Simulation summary

gas-phase reaction TiCl3 → TiCl2 + Cl / ωB97M-V//PBE0-D3(BJ) / ΔrH(298 K) 426.6 kJ mol⁻¹
gas-phase reaction Ru(C6H6)(tmm) → Ru(tmm) + C6H6, tmm: trimethylenemethane / ωB97M(2)//PBE0-D3(BJ) (remark: not checked against measurements; far from the other functionals) / ΔrH(298 K) 340.8 kJ mol⁻¹